NaTaN2 (space group I-42d); r2SCAN; unit-cell parameter a: 5.331 angstrom; c-axis lattice parameter: 8.792 angstrom; ρ: 6.166 g cm⁻³; average nearest-neighbor distance: 2.076 angstrom
ordered Sr0.5Ca0.5O2 (space group C2), +1.5% biaxial strain in the (001) plane; r2SCAN; unit-cell parameter a: 7.127 angstrom; cell parameter along the b axis: 3.797 angstrom; c-axis lattice parameter: 7.183 angstrom; ρ: 3.742 g cm⁻³; average nearest-neighbor distance: 1.825 angstrom; minimum first-shell distance around Sr: 2.535 angstrom
Ga2STe2 (space group Imm2), at 6 GPa; r2SCAN; unit-cell parameter a: 3.994 angstrom; cell parameter along the b axis: 11.70 angstrom; c-axis lattice parameter: 5.370 angstrom; ρ: 5.647 g cm⁻³; average nearest-neighbor distance: 2.355 angstrom; minimum first-shell distance around Te: 2.583 angstrom
Ga2NAs (space group P3m1), -1% biaxial strain in the (0001) plane; r2SCAN; unit-cell parameter a: 3.548 angstrom; c-axis lattice parameter: 6.029 angstrom; ρ: 5.769 g cm⁻³; average nearest-neighbor distance: 2.085 angstrom; minimum first-shell distance around As: 2.326 angstrom; longest As–X distance (X = first-shell neighbor): 2.452 angstrom
Cr4MnCaSe8 (space group F-43m), +0.5% uniaxial strain along [111]; HSE06; unit-cell parameter a: 10.90 angstrom; ρ: 4.796 g cm⁻³; average nearest-neighbor distance: 2.565 angstrom; minimum first-shell distance around Ca: 2.707 angstrom; longest Ca–X distance (X = first-shell neighbor): 2.708 angstrom; mean strain normal to the load axis: -0.162 %
CSi3 (space group P-6m2), +0.75% biaxial strain in the (0001) plane; r2SCAN; unit-cell parameter a: 3.447 angstrom; c-axis lattice parameter: 11.67 angstrom; ρ: 2.663 g cm⁻³; average nearest-neighbor distance: 2.035 angstrom; minimum first-shell distance around C: 1.919 angstrom; longest C–X distance (X = first-shell neighbor): 2.067 angstrom
ordered Ga0.2Al0.8N (space group R3m), at 8 GPa; r2SCAN; unit-cell parameter a: 3.071 angstrom; c-axis lattice parameter: 37.62 angstrom; ρ: 4.016 g cm⁻³; average nearest-neighbor distance: 1.871 angstrom; minimum first-shell distance around Ga: 1.904 angstrom; longest Ga–X distance (X = first-shell neighbor): 1.935 angstrom
AuAsTe4 (space group C2/m), +0.75% uniaxial strain along [100]; PBEsol; unit-cell parameter a: 12.69 angstrom; cell parameter along the b axis: 4.184 angstrom; c-axis lattice parameter: 7.117 angstrom; ρ: 8.294 g cm⁻³; average nearest-neighbor distance: 2.831 angstrom; minimum first-shell distance around Au: 2.805 angstrom